First-principles data

Q: What does PET-OMAD-S (machine-learned potential) give for HfZr2TaN4 [P3m1] ((0001) in-plane biaxial strain of -0.5%)?
A: The E_strained − E_unstrained is 0.998 meV atom⁻¹ and the avg. in-plane stress (+ = tension) is -2.712 GPa.

Q: What does MACE-MPA-0 (machine-learned potential) give for WMoO6 [P4cc] ((001) in-plane biaxial strain of -2.4%)?
A: The E_strained − E_unstrained is 8.444 meV atom⁻¹ and the avg. in-plane stress (+ = tension) is -4.087 GPa.